First-principles data

With r²SCAN, we obtain for a neutral Se-on-Sb antisite in β-KP$_2$SbSe$_6$ (40-atom supercell, referenced to the pure elements) a defect formation energy of 1.86 eV.
Calculations on a neutral Mo vacancy (next to 6 Mo, 3 Ni and 3 Ru) in Mo3Ru2Ni in P-6m2 (54-atom cell, from the pure elements) with SevenNet-0 (machine-learned potential) yield a defect formation energy of 1.55 eV.